compound & symmetry & system & theory & remark & result \\
\hline
gallium zinc oxide (amorphous, 5 Ga per 1 Zn) & - & Ga atom (bonded to 5 O; 3.30 Å from the defect) at an O vacancy holding two H (charge 0; as two H on metals; the missing O was bonded to 2 Ga and 2 Zn; nearest metals Zn at 1.8 Å, Ga at 2.0 Å, Ga at 2.1 Å, Zn at 2.3 Å and Ga at 3.3 Å) & r2SCAN & such values missed their lab check; a learned potential made the glass & quadrupole coupling C_Q of ⁷¹Ga 14.0 MHz; field-gradient asymmetry η 0.80 \\
bare Mo(110) slab & - & C atom (bonded to 2 C and N, and to Mo of the surface) of intact adsorbed aniline, surface coverage 0.89 nm⁻² & PBEsol ΔSCF on r²SCAN+rVV10 geometries & its lab check passed, but had no case like this & core-level C 1s binding energy (from the Fermi level, calibrated to one measured line) 285.93 eV \\
interstitial H in amorphous In-Ga-Zn oxide (In:Ga:Zn = 1:3:2) & - & charge -1, with H bonded to Ga at 1.59 Å, Zn at 1.76 Å, and 2.58 Å from the nearest O & r2SCAN & a learned potential made the glass; this method's wavenumbers just missed their lab check & highest harmonic wavenumber of H 1784 cm-1; Bader charge of H -0.41 e \\
hydroxylated α-cristobalite SiO$_2$(101) with 4.9 single silanols per nm² & - & reaction O-TaCl4* + AlMe3 → O-TaMeCl3* + AlMe2Cl (ligand swap with a co-reactant; following O-H* + TaCl5 → O-TaCl4* + HCl; the grafted Ta is bonded to one O and one OH of the surface), 1.63 nm² simulation cell & HSE06-D3(BJ)//r²SCAN+rVV10 & not checked against measurements & activation barrier (from the adsorbed state) 0.21 eV; transition-state energy (relative to the separated reactants) -0.87 eV; reverse barrier (from the adsorbed products) 0.77 eV; overall barrier (largest rise from any state to a later one, desorption included) 1.36 eV \\
(11$\bar{2}$3)[1$\bar{1}$00] symmetrical tilt boundary in hexagonal close-packed titanium & - & - & r2SCAN & this method missed its lab check; may depend on the cell's size & grain boundary energy 0.694 J/m²; excess volume per area 0.20 Å \\
indium gallium oxide (amorphous, 3 In per 1 Ga) & - & O atom (bonded to 2 In and 1 Ga; to 3 In and 1 Ga without the defect; 2.84 Å from the defect) at interstitial H (charge +1; as a hydroxyl; nearest metals In at 2.7 Å, In at 2.8 Å, In at 2.8 Å, In at 3.0 Å and In at 3.0 Å) & HSE06 on r²SCAN geometries & such values missed their lab check; a learned potential made the glass; includes a lasting rearrangement of the glass & quadrupole coupling C_Q of ¹⁷O 5.19 MHz \\
gas-phase reaction Si(CH3)3(OCH3) + Si(CH3)(OSiH3)3 → Si(CH3)4 + Si(OCH3)(OSiH3)3 & - & second reactant: a molecular model of a methyl; surface modeled: a low-k organosilicate & transition-state theory with Eckart tunneling on PBE0-D3(BJ)//ωB97X-D3(BJ) & not checked against measurements & log10 of the rate constant in cm³ molecule⁻¹ s⁻¹ (100 °C, high-pressure limit) -50.1; log10 of the rate constant in cm³ molecule⁻¹ s⁻¹ (200 °C, high-pressure limit) -43.3; log10 of the rate constant in cm³ molecule⁻¹ s⁻¹ (300 °C, high-pressure limit) -38.9; log10 of the rate constant in cm³ molecule⁻¹ s⁻¹ (400 °C, high-pressure limit) -35.7 \\
amorphous InGaZn$_4$O$_7$ capped with amorphous Al$_2$O$_3$ & - & Zn atom (bonded to 5 O at 1.89 to 2.29 Å; 0.4 Å into the amorphous InGaZn4O7 from the interface) in a stack & HSE06 ΔSCF & atoms' shifts narrowly missed their lab check; one small model of the interface & core-level Zn 2p binding-energy shift (relative to the mean line inside the amorphous InGaZn4O7) 0.38 eV \\
reaction of adsorbed N,N'-dimethylacetamidinate with adsorbed NH$_3$ to give adsorbed N,N'-dimethylacetamidine and adsorbed NH$_2$ on Cu(111) & - & HMe-amd: N,N'-dimethylacetamidine, Me-amd: N,N'-dimethylacetamidinate & harmonic transition-state theory on optB88-vdW//rev-vdW-DF2 & the same calculation in rev-vdW-DF2 missed its lab check on barriers & log10 of the forward rate constant in s⁻¹ (200 °C, per site at unit coverages) 3.8; log10 of the forward rate constant in s⁻¹ (300 °C, per site at unit coverages) 5.1; log10 of the forward rate constant in s⁻¹ (400 °C, per site at unit coverages) 6.0; log10 of the backward rate constant in s⁻¹ (300 °C, per site at unit coverages) 10.4 \\
NH$_2$/NH-terminated β-Si$_3$N$_4$(0001) (6.0 NH$_2$ nm⁻², 6.0 NH nm⁻²) & - & reaction N-H* + BCl3 → N-BCl2* + HCl (first ligand exchange), 1.50 nm² simulation cell & HSE06-D3(BJ)//r²SCAN+rVV10 & not checked against measurements & adsorption energy before reaction (negative if bound) -1.82 eV; reaction energy (from the separated reactants to the separated products) -0.88 eV; reaction energy (from the separated reactants to the adsorbed products, before desorption) -1.09 eV; desorption energy of the gaseous product 0.21 eV \\
In$_2$O$_3$ (amorphous) & - & O atom (of a hydroxyl; neighbours In at 2.18 Å (which has 5 O), In at 2.20 Å (6 O), In at 2.25 Å (5 O); H at 0.972 Å; 0.97 Å from the defect) at interstitial H (charge +1; as a hydroxyl; nearest metals In at 2.6 Å, In at 2.6 Å, In at 2.7 Å, In at 3.1 Å and In at 3.3 Å) & LAK on r²SCAN geometries & such values missed their lab check; a learned potential made the glass & quadrupole coupling C_Q of ¹⁷O -6.78 MHz; field-gradient asymmetry η 0.43 \\
substitutional Mn on the Hf site in freestanding 1T-HfSe$_2$ monolayer & - & - & HSE06 & a hybrid suits the metal reservoir poorly; not checked against measurements & formation energy when neutral (from α-Mn and hcp Hf) 3.18 eV \\
bare CoSi2(111), ending in a Si-Co-Si trilayer & - & surface Si atom (bonded to H, 3 Co and 3 Si; 0.1 Å below the adsorbate-free surface's top heavy atom) beside reacted SiH3(NiPr2) (split into C6H16NSi (on Co and Si) and H (on Co and Si)), coverage 0.91 per nm² & r²SCAN+rVV10 & other products may be lower & bond length Si-H 1.71 Å; shortest bond length Si-Co 2.20 Å; longest bond length Si-Co 2.24 Å; shortest bond length Si-Si 2.55 Å; longest bond length Si-Si 2.59 Å \\
gas-phase dissociation AsH2(NHtBu) → AsH(NHtBu) + H & - & - & ωB97M-V//ωB97X-D3(BJ) & not checked against measurements & bond dissociation energy at 0 K 2.83 eV \\
gaseous TeO2Cl & - & name: chlorodioxotellurium & ωB97X-D3(BJ) & - & harmonic wavenumber (mode 1 of 6 in ascending order) 149 cm-1; harmonic wavenumber (mode 2 of 6 in ascending order) 172 cm-1; harmonic wavenumber (mode 3 of 6 in ascending order) 214 cm-1; harmonic wavenumber (mode 4 of 6 in ascending order) 382 cm-1; harmonic wavenumber (mode 5 of 6 in ascending order) 543 cm-1; harmonic wavenumber (mode 6 of 6 in ascending order) 923 cm-1 \\
clean AlN(10$\bar{1}$0) slab & - & surface Al atom (bonded to 3 N, and to N of the adsorbate; 0.1 Å below the adsorbate-free surface's top heavy atom) beside intact adsorbed NF3, surface coverage 1.08 nm⁻² & r²SCAN on r²SCAN+rVV10 geometries & at best metastable, as a reacted form is lower & Bader charge of Al (ground state) 2.38 e; Bader charge of Al (with the core hole, counting its charge) 2.62 e \\
vacuum-separated HfO$_2$ (001) slab containing 6 cation planes and constructed from the tetragonal structure (space group P42/nmc) & - & HCl adsorbed on both surfaces at 1 per 25 Å² each, indexed to lattice parameters 3.6, 3.6 and 5.2 Å & r²SCAN+rVV10 & not checked against measurements; the film left that phase as it relaxed, and what it became depends on the search; sensitive to the arrangement of H & magnitude of the difference between its faces' vacuum levels 0.23 eV \\
indium zinc oxide (amorphous, 1 In per 2 Zn) & - & In atom (neighbours O at 2.11, 2.15, 2.16 and 2.17 Å; nearest metal Zn at 3.00 Å; 1.97 Å from the defect) with the most spin in its sphere at an O vacancy (charge +1; the missing O was bonded to 2 In and 2 Zn; nearest metals In at 2.0 Å, Zn at 2.3 Å, Zn at 2.5 Å, In at 2.7 Å and Zn at 3.2 Å) & LAK on r²SCAN geometries & not checked against measurements; a learned potential made the glass; it may ionize in a larger cell; the isotropic part lacks core polarization; this form is never the stable one in HSE06 & isotropic ¹¹⁵In hyperfine coupling 1938 MHz; principal ¹¹⁵In hyperfine value (smallest in size) 1861 MHz; principal ¹¹⁵In hyperfine value (middle in size) 1866 MHz; principal ¹¹⁵In hyperfine value (largest in size) 2087 MHz \\
chlorine-on-oxygen substitutional defect in InGaZnO$_4$ (amorphous, 270 K/ps cooling) & - & O site coordinated by one Ga (1.83 Å), one Zn (2.02 Å) and two In (2.14, 2.21 Å) in the pristine host & HSE06 & a learned potential made the glass; not checked against measurements; one site in one model & reaction energy of filling the O vacancy (negative if favourable) (from ½Cl2, charge 0 when empty and +1 when filled, Fermi level at the conduction band minimum) -0.99 eV; reaction energy of filling the O vacancy (negative if favourable) (from ½Cl2, charge +2 when empty and +1 when filled, Fermi level at the conduction band minimum) -1.38 eV \\
4H-SiC & P63mc & Be on C's site, 4H polytype, quasi-cubic (k) C site, charge +4, Be relaxed off the site, like an interstitial beside a vacancy, no free-carrier scattering, 1e20 defects/cm³, 300 K, relaxation-time approximation & PBEsol (partly with r²SCAN force constants) + T-matrix and Boltzmann transport & the same calculation in r2SCAN missed its lab check on dopants that give free carriers; the defect's scattering is probably a little low; from a small supercell, whose images affect the defect strongly & phonon frequency (below which 50% of the heat is carried) 2.6 THz; phonon mean free path (below which 50% of the heat is carried) 1800 nm \\
the fourth intermediate in the aqueous cleavage of the Si-N bond of Si(NH2)2F-NHSiH3 (a cluster model of silicon nitride) by HF with H3O⁺ & - & 3 further explicit waters, etchant at 1 mol/L, its parts already together, associative path; at this point: adduct & B3LYP-D4/C-PCM & - & Si-N distance (bond to the leaving group) 1.948 Å; Si-O distance (new bond) 1.720 Å; angle between the new bond and the bond to the leaving group 92 degrees \\
the gas-phase reaction N(CH3)3 → N(CH3)2 + CH3 & - & - & a collision-limit estimate on CCSD(T)//PBE0-D3(BJ) with Lindemann falloff & not checked against measurements & log10 of an upper bound on the rate constant in s⁻¹ (300 °C, in 100 Pa of N2) -10.0 \\
NH$_3$ on Co(0001)-(1×1)-H with H in fcc hollow sites & - & undissociated, 1.19 molecules/nm² & vdW-DF2 & not checked against measurements & adsorption energy (negative if bound) -0.15 eV \\
R3m InGaZnO$_4$ with 11.1% of the Zn atoms replaced by W (1.4×10²¹ cm⁻³) & - & crystalline, separate Ga and Zn layers, periodic dopants (q = 0, site sym. m), undoped r2SCAN cell, w/o SOC & HSE06 on r²SCAN geometries & this method missed its lab check & rise of the absorption edge (undoped host with as many electrons in rigid bands) 1.902 eV; optical effective mass (undoped host with as many electrons in rigid bands) 0.619 m_e; unscreened plasma energy (undoped host with as many electrons in rigid bands) 2.46 eV \\
clean NiAl(110) slab & - & N atom (bonded to 2 C and Si) of intact adsorbed SiH2(NMe2)2, surface coverage 1.08 nm⁻² & r²SCAN ΔSCF on r²SCAN+rVV10 geometries & its lab check passed, but had no case like this; the hole is probably overscreened in this small cell & core-level N 1s binding energy (from the Fermi level, calibrated to one measured line) 398.86 eV \\
bare Ir(111) & - & I atom (bonded to 3 Ir of the surface) of reacted HfI4 (split into HfI3 (on Ir) and I (on Ir)), coverage 0.98 per nm² & RPBE ΔSCF on r²SCAN+rVV10 geometries & not checked against measurements; other products may be lower & core-level I 3d5/2 binding-energy shift (relative to I bonded to Hf in gaseous HfI4, after adding the adsorbate-free surface's work function) -1.00 eV \\
(100) facet of HfF$_4$ & - & reaction HfH* + F* + H2(g) → HfH2* + HF(g) at a top Hf atom (originally bonded to 6 F), in-plane supercell area: 1.52 nm2 & RPBE//r²SCAN+rVV10 & not checked against measurements & reaction energy of the ligand's uptake 1.87 eV \\
gaseous (N,N'-diisopropylacetamidinato)copper dimer ([Cu(iPr-amd)]2) & - & C atom (bonded to H, N and 2 C; one of 4 alike), free molecule & r²SCAN ΔSCF on r²SCAN+rVV10 geometries & its lab check passed, but lacked some of these elements & core-level C 1s binding energy (from the vacuum level, calibrated to one measured line) 290.81 eV; core-level C 1s binding-energy shift (relative to C bonded to 4 H in gaseous CH4) -0.04 eV; initial-state part of the C 1s shift (relative to C bonded to 4 H in gaseous CH4) 1.31 eV; final-state (screening) part of the C 1s shift (relative to C bonded to 4 H in gaseous CH4) -1.35 eV \\
intermediate species in the vapor-phase ligand exchange of WF$_6$ with TiCl$_4$ producing WClF$_5$ and TiCl$_3$F & - & singlet, with both the reactant and the product bonds & ωB97M-V//ωB97X-D3(BJ) & not checked against measurements & enthalpy at 298 K relative to the separated reactants 52.1 kJ/mol \\
outward diffusion of O at the Rh(111) surface & - & the most weakly bound atom of an adsorbed layer of 10.6 O atoms/nm² (6 per cell), with the others left on the surface, from its most stable site up to 2.15 Å deep to that on the surface & rev-vdW-DF2 & not checked against measurements; the saddle leads to a state with a displaced host atom & overall barrier (without zero-point energy) 0.48 eV; zero-point correction to the barrier -0.05 eV; rate prefactor (300 °C) 1.2e+13 s⁻¹ \\
SiMe3Cl adsorbed on bare rutile SnO2(110) & - & coverage 0.78 per nm², reacted: split into SiC3H9 (on O) and Cl (on Sn), 1 Si-Cl bond opened & ωB97M-V//r²SCAN+rVV10 & not checked against measurements; depends on the slab's thickness; other products may be lower & reactive adsorption energy from the gas (negative if exothermic) -2.88 eV \\
hydrogen-terminated Si(001)-2×1 surface, in-plane strain −1.5% (positive = tensile) & - & reaction Ge (second layer) + Si (top layer) → Ge (top layer) + Si (second layer) (direct exchange between the top two layers; the two bonded atoms swap places directly, with no adatom or vacancy to help), 2.29 nm² simulation cell & RPBE//r²SCAN+rVV10 & not checked against measurements & reaction energy 0.08 eV \\